Compound  Space group  System  Theory  Remark  Result
interstitial O atom near the interface of a Si₄O₅N₂ layer on Si(001)  -  0.8 Å into the Si from interface 2, bonded to 2 Si at charge 0  HISS  one site in one model; shallow levels aren't counted  stable charge state throughout the Si band gap 0.00 e
Si₂₇C₁₈O₄₅H₅₄ model of porous organosilicate glass (SiCOH) with two methyls for every three silicon atoms  -  one H2O molecule, at the top of the barrier in one periodic cell's bottleneck, closest contact 2.08 Å between H of the gas and O of the glass, opening centred 2.9 Å from the nearest atom of the undisturbed structure  r2SCAN+rVV10  the glass is a bond-switching model; a lower path may be missing  7th highest harmonic vibrational wavenumber of the guest in the rigid glass 120 cm^-1
TiN(001)/P4mm-KNbO₃(001)/TiN(001) capacitor under short-circuit boundary conditions  -  17 cation planes thick, ending in NbO2, rock-salt TiN strained to fit the film, abrupt single-domain model, planes counted from the interface that the polarization points away from  r2SCAN+rVV10  not checked against measurements; the electrode is strained by up to 6.0%  out-of-plane polar shift between the cation and anion sublattices at cation layer 1 0.24 angstrom; out-of-plane polar shift between the cation and anion sublattices at cation layer 2 0.15 angstrom; out-of-plane polar shift between the cation and anion sublattices at cation layer 3 0.19 angstrom; out-of-plane polar shift between the cation and anion sublattices at cation layer 4 0.12 angstrom; out-of-plane polar shift between the cation and anion sublattices at cation layer 5 0.17 angstrom; out-of-plane polar shift between the cation and anion sublattices at cation layer 6 0.10 angstrom
amorphous Si₃N₄ surface with 4.3 NH₂ nm⁻² and 4.3 NH nm⁻²  -  reaction N-H* + Ru(cymene)(chd) → N-Ru(cymene)(chd·H)* (Ru(cymene)(chd) = (1,3-cyclohexadiene)(p-cymene)ruthenium) at a full inhibitor layer of acetylacetone (enol) (bound by Hacac + NH2* → C5H7O2* + NH3; 3.4 per nm²), 1.16 nm² supercell  optB88-vdW//r2SCAN+rVV10  not checked against measurements; from a constrained structure, not a true saddle; its edge-sharing tetrahedra may be unusually reactive; one patch of a glass that a learned potential made; the slab has a lower form  transition-state energy relative to the separated reactants 4.96 eV; transition-state energy relative to the adsorbed state 6.09 eV; shift of the transition-state energy by the inhibitor, inhibited less uninhibited surface, each at its best site 4.67 eV
H₂O₂ + SiH(OH)₃ → H₂O + Si(OH)₄ (in water)  -  non-ionized species at 1 mol·L⁻¹ in pure water, solvent not modeled explicitly  LC-ωPBE-D3(BJ)/SMD//B3LYP-D4  checked against only a few measurements  free-energy change ΔG from reactants to products at 25 °C -446.7 kJ/mol
amorphous InGaZnO₄ generated with a cooling rate of 3 K/ps  -  O atom (bonded to 2 In and 1 Ga; to 2 In, 1 Ga and 1 Zn without the defect; 2.46 Å from the defect) at an O vacancy holding one H (charge +1; as H on metal; the missing O was bonded to 2 In, 1 Ga and 1 Zn; nearest metals In at 2.1 Å, Zn at 2.2 Å, Ga at 2.2 Å, In at 2.8 Å and Ga at 3.3 Å)  r2SCAN  such values missed their lab check; a learned potential made the glass; includes a lasting rearrangement of the glass  ¹⁷O quadrupolar coupling constant C_Q -3.21 MHz; η (EFG) 0.83
gaseous SiH2Me  -  name: dihydrido(methyl)silicon  binary-encounter-Bethe (BEB) theory on Hartree-Fock orbitals with an ωB97M-V threshold  not checked against measurements  total ionization cross section at an incident electron energy of 70 eV 7.30 Å²; total ionization cross section at an incident electron energy of 100 eV 6.84 Å²; total ionization cross section at an incident electron energy of 200 eV 5.13 Å²; total ionization cross section at an incident electron energy of 500 eV 2.88 Å²; total ionization cross section at an incident electron energy of 1000 eV 1.71 Å²
gas-phase reaction Ge(NH2)(NMe2)3 → Ge(NH2)(NMe2)2 + NMe2  -  -  PBE0-D3(BJ)  -  d(Ge-N) to the leaving ligand in the reactant 1.829 angstrom; total Wiberg-Mayer bond index to the leaving ligand 0.82; relaxed bond force constant k_relaxed for the bond that dissociates 316 N/m; Q_Bader(L), L = leaving ligand, reactant geometry -0.55 e; ΔE_elec for dissociation into unrelaxed fragments 326 kJ/mol
cubic Al  Fm3̄m, No. 225  O interstitial defect, preferred site, O with 4 Al nearest neighbors, H₂O as O source and H₂ as by-product  PBEsol on rescaled r2SCAN geometries  the same calculation in r2SCAN missed its lab check on heats of solution  energy of solution ΔE_sol (ZPE not included) -0.83 eV; energy of solution corrected for zero-point vibrations using r2SCAN frequencies -1.04 eV
the reaction Rh(acac)(CO)2* + H* → Rh(CO)2* + Hacac* on Rh(111) precovered with 10.2 H per nm²  -  1.57 nm² cell, Hacac: acetylacetone (enol), acac: acetylacetonate  rev-vdW-DF2  this method missed its lab check on clean surfaces' barriers; the barrier may be too low, as DFT didn't follow the whole path; DFT didn't follow the whole path  E_act vs. separately adsorbed reactants 1.69 eV
MoF₆ adsorption on fluorinated β-Ga₂O₃(010) (2.9 F_t and 8.7 F_br per nm²)  -  adsorbed as the whole molecule, 0.73 per square nanometre  r2SCAN+rVV10  the surface is metastable, as it has a lower form  shortest interfacial F-Ga bond, adsorbate F to substrate Ga 1.97 angstrom; shortest interfacial Mo-F bond, adsorbate Mo to substrate F 2.02 angstrom; largest change in Mo-F bond length on adsorption 0.196 angstrom
the aqueous conversion of [Co(C6H4O2)(H2O)4] (octahedral, quartet, ligand bound by 2 phenolic O) to [Co(C6H4O2)(H2O)3] (trigonal bipyramidal, quartet, ligand bound by 2 phenolic O)  -  balanced by liquid water; ligand, in any protonation state: catecholate  ωB97M-V/SMD//B3LYP-D4 with no outer waters  not checked against measurements  ΔG⦵ at 25 °C -0.8 kJ/mol
bare NiSi (010) substrate (Pnma axes, b < a, c)  -  surface Ni atom (bonded to 4 Si, and to S of the adsorbate; 0.2 Å above the adsorbate-free surface's top heavy atom) beside intact adsorbed EtSH, adsorbed at an areal density of 0.89/nm²  r2SCAN+rVV10  the thin slab distorts; the surface is metastable, as it has a lower form; at best metastable, as a reacted form is lower  length of the shortest nickel–silicon bond 2.26 angstrom; longest Ni–Si bond 2.36 angstrom; interatomic distance of the Ni-S bond (substrate to adsorbate) 2.25 angstrom
pristine Cu(111)  -  Sn atom (in ClSn; bonded to Cl, and to 3 Cu of the surface) of reacted SnCl4 (split into Cl2Sn (on Cu) and 2 × Cl (on Cu)), adsorbed at an areal density of 1.14/nm²  r2SCAN on r2SCAN+rVV10 geometries  other products may be lower  Bader atomic charge q(Sn) in the electronic ground state 0.80 e; final-state Bader charge of Sn, including the core-hole charge 0.60 e; extra electrons in the adsorbate's Bader volumes with the core hole relative to the ground state (overestimate of charge transfer) 1.14
aniline adsorbed on 4H-SiC(0001), with one OH on each top Si atom  -  adsorbed as the whole molecule, 1.02 per square nanometre  r2SCAN+rVV10  not checked against measurements; an idealized termination  E_ad (negative values indicate attraction to the surface) -0.64 eV
Nb + Nb system (two neutral atoms in free space)  -  lowest state found, referenced to the free atoms  scalar-relativistic Hartree-Fock  not checked against measurements  two-body interaction energy at 1.3 Å separation 44.09 eV; two-body interaction energy at 1.4 Å separation 27.06 eV; two-body interaction energy at 1.5 Å separation 16.64 eV; two-body interaction energy at 1.6 Å separation 10.14 eV; two-body interaction energy at 1.8 Å separation 4.146 eV; two-body interaction energy at 2 Å separation 1.978 eV
the gas-phase protolysis TiCpCl3 + HCOOH → Ti(HCOO)CpCl2 + HCl  -  -  PBE0-D3(BJ)//ωB97X-D3(BJ)  the same calculation in ωB97M-V missed its lab check on activation energies; the saddle lies below the separated products  enthalpic barrier at 298 K from infinitely separated reactants along the singlet reaction path 22.1 kJ/mol
SiH₂I₂ on Si-terminated CoSi₂(111)  -  -  optB88-vdW//rev-vdW-DF2  the same calculation in rev-vdW-DF2 missed its lab check on binding energies  Gibbs free energy change on adsorption (harmonic) at 200 °C and 10 Pa 0.66 eV; Gibbs free energy change on adsorption (harmonic) at 300 °C and 10 Pa 0.91 eV; Gibbs free energy change on adsorption (harmonic) at 400 °C and 10 Pa 1.16 eV
fragmentation pathway [SnH₂(NH₃)]⁺ → SnH(NH₃) + [H]⁺ (gas phase)  -  -  ωB97M-V//ωB97X-D3(BJ)  not checked against measurements  0 K dissociation energy 8.94 eV
OH-terminated amorphous SiO₂ (4.1 OH nm⁻²)  -  reaction O-H* + SiMe2(nBu)(NMe2) → O-SiMe2(nBu)* + HNMe2 (SiMe2(nBu)(NMe2) = butyl(dimethylamino)dimethylsilane), cell footprint 1.45 nm², gas pressure set to 10 Pa  transition-state theory on optB88-vdW//r2SCAN+rVV10  r2SCAN+rVV10 missed its lab check on sticking probabilities; one patch of a glass that a learned potential made; the slab has a lower form; with estimated vibrations  Arrhenius E_a of the reaction from the adsorbed state at 250 °C 0.71 eV; log k (base 10, k in s⁻¹) for the surface reaction from the adsorbed state at 250 °C 5.0; common logarithm of the rate coefficient for the reverse process (per second) at 250 °C 7.2; log10 of the probability of reaction per gas-surface collision at 250 °C -1.1
rutile SnO₂  P4₂/mnm, No. 136  Re replacing Sn  r2SCAN with HSE06 band edges  spin-orbit coupling matters here, and is left out; less sure for a partly filled d or f shell; the host's gap may be too narrow  (3+/2+) thermodynamic transition level above the valence band edge 0.47 eV; (3+/2+) thermodynamic transition level below the conduction band edge 2.38 eV; (2+/+) thermodynamic transition level above the valence band edge 1.87 eV; (2+/+) thermodynamic transition level below the conduction band edge 0.98 eV; (+/0) thermodynamic transition level above the valence band edge 2.64 eV; (+/0) thermodynamic transition level below the conduction band edge 0.21 eV
bare Ta(110)  -  reaction HfCl4 → HfCl2* + Cl* + Cl* (in which further bonds part too), 1.23 nm² cell, gas at 10 Pa  transition-state theory on rev-vdW-DF2//r2SCAN+rVV10  this method missed its lab check on sticking probabilities; a higher saddle may lie on the way  log10 of the probability of reaction per gas-surface collision at 250 °C 0.0
Ru(0001) with 1.0 Br/nm² on the terrace  -  etch step *Ru + *Br → RuBr(g) (the Ru is an adatom, and takes Br from the terrace), 1.01 nm² surface cell  r2SCAN+rVV10  a structure isn't fully relaxed  q_TS(Br) of the reacting atom (Bader) -0.44 e
bare cubic TaN(100), distorted versus amorphous Si3N4 with 4.3 NH2 and 4.3 NH per nm²  -  initial uptake of MoF6 with no inhibitor, precursor supplied at 10 Pa  transition-state theory on optB88-vdW//r2SCAN+rVV10 (no better than guessing on published processes)  r2SCAN+rVV10 missed its lab check on sticking probabilities; first steps on ideal surfaces, not a film's selectivity; one patch of a glass that a learned potential made; the slab has a lower form; this approach missed its lab check on selectivity; uptake on TaN(100) may be too high  decimal log of the ratio of uptake rates on TaN(100) and on Si₃N₄ at 250 °C 0.5; decimal log of the ratio of uptake rates on TaN(100) and on Si₃N₄ at 400 °C 1.8
bare W(110) surface  -  reaction Mo(NtBu)2(NMe2)2 → Mo(NtBu)2(NMe2)* + NMe2* (Mo(NtBu)2(NMe2)2 = bis(tert-butylimido)bis(dimethylamido)molybdenum) at a full inhibitor layer of 3-hexyne (bound by hexyne → C6H9* + ½ H2; 3.4 per nm²), 1.48 nm² supercell  rev-vdW-DF2//r2SCAN+rVV10  not checked against measurements; a higher saddle may lie on the way  transition-state energy relative to the separated reactants 3.40 eV; shift of the transition-state energy by the inhibitor, inhibited less uninhibited surface, each at its best site 8.15 eV
a-Si₂N₂O (NH₂: 1.7 nm⁻², OH: 3.4 nm⁻², NH: 3.4 nm⁻²)  -  reaction Ru(tmm)(CO)3 → Ru(tmm)(CO)2* + CO (Ru(tmm)(CO)3 = tricarbonyl(trimethylenemethane)ruthenium) at a full inhibitor layer of (dimethylamino)trimethylsilane (bound by SiMe3(NMe2) + H* → SiC3H9* + C2H7N; 2.5 per nm²), cell footprint 1.18 nm², gas pressure set to 10 Pa  transition-state theory on r2SCAN+rVV10  not checked against measurements; a spectator ligand has slipped on or left its metal; from a constrained structure, not a true saddle; its edge-sharing tetrahedra may be unusually reactive; one patch of a glass that a learned potential made; the slab has a lower form; with estimated vibrations  log₁₀ of the net reaction rate per surface site (s⁻¹) at 150 °C, side reactions ignored -28.4; log₁₀ of the net reaction rate per surface site (s⁻¹) at 250 °C, side reactions ignored -23.0; log₁₀ of the net reaction rate per surface site (s⁻¹) at 350 °C, side reactions ignored -19.3
host Al-O bond close to the interface of an amorphous Al₂O₃ film on amorphous InGaZn₄O₇  -  2.9 Å into the amorphous Al2O3 from interface 1, total charge 0, reaction: Al-O + H2 → Al-H + H-O  HSE06  one path at one site in one model; not checked against measurements  activation energy for the reverse reaction, E_a,r 0.19 eV
Mo substituting for Si at the coincidence interface of tetragonal MoSi2(110) with Ru(0001)  -  one antisite per 1.24 nm² of interface, 7:19 surface-cell match, rotation angle 4.2°, Ru under 1.6% and 1.3% in-plane strain  PBEsol  not checked against measurements; an idealized interface, with no sites tried inside the Ru  E_seg,min (from a substitutional site in bulk MoSi₂, negative if bound) -2.81 eV
amorphous Ga-Zn oxide (Ga:Zn = 1:5)  -  Zn atom (neighbours O at 1.92, 1.96, 1.97 and 2.06 Å; nearest metal Zn at 2.77 Å; 4.67 Å from the defect) at an O vacancy (charge +1; the missing O was bonded to 4 Zn; nearest metals Zn at 1.8 Å, Zn at 2.0 Å, Zn at 2.2 Å, Zn at 2.7 Å and Zn at 3.6 Å)  r2SCAN  not checked against measurements; a learned potential made the glass; the isotropic part lacks core polarization; this form is never the stable one in HSE06  ⁶⁷Zn Fermi contact coupling constant 8.9 MHz; zinc-67 principal hyperfine parameter A of smallest magnitude 8.4 MHz; principal ⁶⁷Zn hyperfine coupling constant of intermediate magnitude 8.4 MHz; ⁶⁷Zn hyperfine principal value (largest in magnitude) 9.8 MHz
reaction Si(GeH₃)(OH)₂-GeH₃ + HF + HCl (aq, Si-Ge cleavage, SiGe cluster model)  -  1 M pre-complexed etchant, +3 explicit H2O, associative route, alternative to the lowest route found  ωB97M-V/C-PCM//B3LYP-D4  this method missed its lab check; ωB97M-V's barriers for Ge and SiGe are far above those from measured etch rates  activation free energy at 25 °C (largest rise from the reactants or any earlier minimum) 93.3 kJ/mol
gas-phase reaction AlF2Cl → AlF2 + Cl  -  -  ωB97M(2)//PBE0-D3(BJ)  not checked against measurements  bond dissociation enthalpy at 298 K 477.9 kJ/mol
amorphous In-Ga oxide (In:Ga = 3:1)  -  O atom (bonded to 3 In; 2.87 Å from the defect) at interstitial H (charge -1; as H on metal; nearest metals In at 1.8 Å, In at 2.0 Å, Ga at 3.3 Å, Ga at 3.4 Å and Ga at 3.5 Å)  r2SCAN  not checked against measurements; a learned potential made the glass; usually not the lowest form at this charge; includes a lasting rearrangement of the glass; without the cell's charged background, about 0.2 eV higher per unit of positive charge; with the core hole its sign may differ  initial-state O 1s core-level binding energy shift relative to the O average in the defect-free film -0.43 eV; initial-state O 1s core-level binding energy shift relative to the same atom in the defect-free structure 0.20 eV